Computed values

amorphous InGaZnO4 of low density (5.53 g/cm³), O atom (bonded to 1 In and 2 Zn; 2.83 Å from the defect) at interstitial H (charge -1; as H on metal; nearest metals Zn at 1.6 Å, Zn at 1.7 Å, In at 2.3 Å, Ga at 3.3 Å and Zn at 3.5 Å) by r2SCAN (remark: not checked against measurements; a learned potential made the glass; usually not the lowest form at this charge; without the cell's charged background, about 0.2 eV higher per unit of positive charge; with the core hole its sign may differ) → initial-state O 1s binding-energy shift (relative to its element's mean in the defect-free film) -0.76 eV, initial-state O 1s binding-energy shift (relative to the same atom without the defect) -0.05 eV
amorphous ternary oxide containing indium and zinc in a mole ratio of 1 to 3, O atom (bonded to 1 In and 3 Zn; 3.45 Å from the defect) at an O vacancy (charge 0; the missing O was bonded to 2 In and 2 Zn; nearest metals Zn at 1.5 Å, In at 1.9 Å, In at 2.4 Å, Zn at 2.6 Å and Zn at 3.0 Å) by r2SCAN (remark: not checked against measurements; a learned potential made the glass; it may ionize in a larger cell; includes a lasting rearrangement of the glass; with the core hole its sign may differ) → initial-state O 1s binding-energy shift (relative to its element's mean in the defect-free film) -0.03 eV, initial-state O 1s binding-energy shift (relative to the same atom without the defect) -0.01 eV